DFT results

PBEsol gives orthorhombic Sr2PtZn (Amm2) an energy difference ΔE with respect to the R3m phase of 16.76 meV atom⁻¹, a ν_H of 0.284, a longitudinal wave speed c_L in a polycrystal of 3.121 km/s, a shear sound speed (polycrystalline) of 1.714 km/s and a Θ_D (elastic) of 188.3 K. RPA@r²SCAN predicts that Nb2GaC (R-3m) has an energy difference ΔE with respect to the R3m phase of 75.98 meV atom⁻¹. CAM-B3LYP gives tetragonal ordered Mg0.5Zn0.5S (P-4m2) (remark: doubtful: it includes the strain energy of another functional's geometry) an energy difference ΔE with respect to the R3m phase of 3.71 meV atom⁻¹. PBEsol gives post-aragonite strontium carbonate an energy difference ΔE with respect to the R3m phase of 57.15 meV atom⁻¹. LAK predicts that wurtzite GeC (P63mc) (remark: doubtful: it includes the strain energy of another functional's geometry) has an energy difference ΔE with respect to the R3m phase of 4.87 meV atom⁻¹. r²SCAN+rVV10 predicts that tetragonal indium monoselenide (InSe) (I4/mmm) (remark: doubtful: it includes the strain energy of another functional's geometry) has an energy difference ΔE with respect to the R3m phase of 41.77 meV atom⁻¹. bond-order (force field) gives trigonal ordered Cd0.5Zn0.5Te (P3m1) an energy difference ΔE with respect to the R3m phase of 0.49 meV atom⁻¹. rev-vdW-DF2 gives orthorhombic Te2Se (Pnnm) an energy difference ΔE with respect to the R3m phase of 87.74 meV atom⁻¹. PET-MAD-S 1.6+D3(BJ) (machine-learned potential) gives GaAlN2 (P3m1) an energy difference ΔE with respect to the R3m phase of -5.36 meV atom⁻¹. PBEsol predicts that tetragonal ordered ZnS0.5Se0.5 (P-4m2) has an energy difference ΔE with respect to the R3m phase of -2.60 meV atom⁻¹. PBEsol predicts that B8 magnesium telluride has an energy difference ΔE with respect to the R3m phase of -18.95 meV atom⁻¹. HSE06+D3(BJ) predicts that hexagonal aluminum monotelluride (AlTe) (P63/mmc) (remark: doubtful: it includes the strain energy of another functional's geometry) has an energy difference ΔE with respect to the R3m phase of 309.8 meV atom⁻¹. LDA predicts that monoclinic tungsten telluride (WTe2) (C2/m) (remark: doubtful: it includes the strain energy of another functional's geometry) has an energy difference ΔE with respect to the R3m phase of -16.98 meV atom⁻¹. r2SCAN gives chalcopyrite Ga0.5Al0.5P an energy difference ΔE with respect to the R3m phase of 0.43 meV atom⁻¹. RPA@r²SCAN predicts that SnHfO3 (R-3c) has an energy difference ΔE with respect to the R3m phase of 91.65 meV atom⁻¹. LDA gives GeTe (Pnma) an energy difference ΔE with respect to the R3m phase of 14.04 meV atom⁻¹.